First-principles data

1. diethylzinc (DEZ) adsorbed on the bare GaSb(110) surface, coverage 0.63 × 10¹⁴ cm⁻², molecular state: r²SCAN+rVV10 (remark: at best metastable, as a reacted form is lower in r2SCAN+rVV10) surface deformation energy 0.34 eV, adsorbate distortion energy 1.29 eV, adsorbate-surface interaction energy E_int at the adsorbed geometry -2.62 eV, ΔEc,nl on adsorption (nonlocal dispersion term) -0.45 eV